Hg2CdTe2Se (space group Cmc2_1) by r2SCAN+rVV10 => theoretical density 7.20 g/cc, formation energy ΔEcp relative to the most competing phases 36 meV atom⁻¹, E_coh 2.07 eV/atom, DOS at EF 0.00 per eV per atom
Fe6Al2B (space group P-62m), (10-10) facet by DFT (r2SCAN) => E_surf 2.04 J/m^2
La6Fe9Al5 (space group I4/mcm) by DFT (r2SCAN) => ΔEf -0.20 eV/atom
MgNiGe (space group Pnma), (101) facet by DFT (r2SCAN) (remark: on (101), C next to Mg, H to Mg and Ni) => Ea(CH4* dissociation, r2SCAN) 1.25 eV, DFT-r2SCAN reaction barrier for CH4 dissociation starting from the free molecule and clean surface 1.168 eV, r²SCAN transition state energy for dissociative chemisorption of CH4 1.17 eV
B20 MnSi (space group P213) by DFT (r2SCAN) => modulus of rigidity 107 GPa, modulus of elasticity 269 GPa
β-MnO2 (space group P4_2/mnm) by r2SCAN+U => bulk modulus K 250 GPa; vs experiment: bulk modulus = 260 GPa (pyrolusite, isothermal)
HfNiBi (space group F-43m) by DFT (r2SCAN) => volume 19.9 A^3/atom
LaMn6Sn6 (space group P6/mmm) by DFT (r2SCAN) (remark: the magnetic order is undecided) => magnetic moment 1.66 Bohr magnetons per atom